Simulation summary

Formula & Case & Theory & Remark & Q$_{Bader}$ of Cl (ground state) [e] & q$_{Bader}$(Cl) with the core hole (hole charge included) [e] & Core-hole-induced increase in the adsorbate's Bader electron count (overestimates CT) & Spread of initial-state Cl 2p3/2 binding-energy shifts over like sites (maximum minus minimum) [eV] \\
\hline
TMS-functionalized α-cristobalite SiO$_{2}$(101) with 2.4 O-TMS and 2.4 OH per nm² & Cl atom (bonded to Zr; accepting an H bond from O; one of 4 alike) of intact adsorbed ZrCl4, surface coverage 0.61 nm⁻² & r2SCAN on r2SCAN+rVV10 geometries & one of several forms of this termination & -0.65 & 0.05 & 0.13 & 0.37 \\